DFT results

Crystal  Method  Remark  Surface d-band centre of Cu, referenced to the Fermi energy [eV]
C/Cu(111) at 0.25 ML coverage  r²SCAN+rVV10  the added element's arrangement is assumed  -3.10